Computed values

Within r2SCAN+rVV10, the etch step *Ga + *NH + HF(g) + HF(g) → *Ga-F + *NH-H + HF(g) (HF splitting its H-F bond over Ga and NH, with a second HF as the proton's relay) on (10-10) surface of GaN with one NH2 bonded to each outermost gallium atom and one H to each outermost nitrogen atom (supercell cross-section 0.99 nm²) (remark: other bonds change too; the saddle covers only a later part of the step; the saddle may be that of another motion; charges from the smooth valence density) is found to have an atoms-in-molecules charge on the reacting gallium atom in the transition structure of 1.63 e and an atoms-in-molecules charge on the reacting nitrogen atom in the transition structure of -1.56 e. The reaction NH3(g) + CH3* → NH2* + CH4(g) (exchange with a surface group; the molecule's H atom bonds to the surface group's C atom, and the rest of the molecule stays on the surface) at a surface Ga atom on otherwise clean GaN(10-10) slab with a single Mg atom in the nearest like top site that has no bond to the site (H on an adjacent N, 1.32 nm² surface cell) was studied in r2SCAN+rVV10, where its Bader atomic charge Q(Ga) of the reacting atom in the transition-state structure equals 1.66 e, its Bader atomic charge Q(C) of the reacting atom in the transition-state structure equals -0.44 e, its Bader atomic charge Q(N) of the reacting atom in the transition-state structure equals -1.26 e and its Bader atomic charge Q(H) of the reacting atom in the transition-state structure equals 0.34 e.